DFT results

Q: What does optB88-vdW on rev-vdW-DF2 geometries give for an ordered monolayer of the phosphonic acid C6H7O3P (R-PO(OH)2 → RPO3* + H2, R = phenyl) on adsorbate-free Co(0001) surface (4.76 molecules/nm², 2 per cell) (remark: not checked against measurements; uncertain by about 0.2 μB)?
A: The adsorbate-induced shift in the spin moment of the FM slab is 0.5 μB per molecule.